ordered Cd0.125Zn0.875Te (P3m1, trigonal) was studied in PET-MAD-S 1.6+D3(BJ) (machine-learned potential), where its Voigt–Reuss–Hill shear modulus equals 21.92 GPa, its VRH Young's modulus equals 57.04 GPa, its elastic stiffness c11 equals 79.12 GPa, its elastic stiffness c12 equals 34.38 GPa, its elastic stiffness c13 equals 27.21 GPa and its elastic stiffness c33 equals 94.83 GPa.
Within PET-MAD-S 1.6 (machine-learned potential), ordered Si0.125Ge0.875 (P-4m2, tetragonal) is found to have a volume of 22.5 A^3/atom.
Within HSE06 hybrid DFT, PdRh2Pt (I-4m2, tetragonal) is found to have a DOS near EF (about ±0.2 eV) of 1.106 states/eV per atom and a mean Fermi velocity ⟨vF⟩ of 3.980 10⁵ m/s.
Within HSE06 hybrid DFT, PbMg3SeTe3 (P3m1, trigonal) (same cell size and shape as HgMg3SeTe3) is found to have a calculated band gap of 1.99 eV.